Simulation summary

With DFT (LDA), we obtain for TiRhAs (space group Pnma) a shear modulus of 91 GPa and a Young's modulus of 238 GPa. Calculations on Pb6InTe8 (space group R-3) with r2SCAN+rVV10 yield a shear modulus of 4 GPa and a Young's modulus of 11 GPa. Calculations on Ag3CdF6 (space group P2_1/c) with r2SCAN+rVV10 yield a shear modulus of 11 GPa and a Young's modulus of 31 GPa. Calculations on AgInGeS4 (space group I-4) with r2SCAN+rVV10 yield a shear modulus of 17 GPa and a Young's modulus of 45 GPa. With r2SCAN+rVV10, we obtain for Na2CeCu2Te4 (space group C2/m) a shear modulus of 10 GPa and a Young's modulus of 27 GPa. Calculations on SrScPt (space group P4/nmm) with DFT-r2SCAN yield a shear modulus of 13 GPa and a Young's modulus of 36 GPa. With DFT-r2SCAN, we obtain for Ag3V4O12 (space group P2/c) a shear modulus of 11 GPa and a Young's modulus of 30 GPa. With DFT-r2SCAN, we obtain for MgPd8Zn2 (space group C2/m) a shear modulus of 50 GPa and a Young's modulus of 136 GPa. Calculations on Nb3SiTe6 (space group Pnma) with r2SCAN+D4 yield a shear modulus of 24 GPa and a Young's modulus of 59 GPa. With DFT-PBEsol, we obtain for orthorhombic Pt3Si a shear modulus of 51 GPa and a Young's modulus of 142 GPa. Calculations on CaZnIn (space group Pnma) with DFT-r2SCAN yield a shear modulus of 33 GPa and a Young's modulus of 81 GPa. Calculations on HgZnSn2As4 (space group I-4) with r2SCAN+rVV10 yield a shear modulus of 30 GPa and a Young's modulus of 77 GPa. Calculations on ScMg2Ni (space group Cmcm) with DFT-r2SCAN yield a shear modulus of 24 GPa and a Young's modulus of 63 GPa. Calculations on Hf2GeO6 (space group C2/m) with r2SCAN+U yield a shear modulus of 115 GPa and a Young's modulus of 295 GPa. With DFT-r2SCAN, we obtain for Zn3In2F8 (space group R-3m) a shear modulus of 8 GPa and a Young's modulus of 21 GPa. Calculations on Sc2MgHf (space group P4/mmm) with DFT-r2SCAN yield a shear modulus of 37 GPa and a Young's modulus of 93 GPa.